DFT results

## Mg3In2Ge3 (Pnma), (100) surface, another cut
r2SCAN meta-GGA results
E_vac − E_F: 4.32 eV

## rocksalt ScS, (100) slab
r2SCAN+rVV10 results
E_vac − E_F: 2.78 eV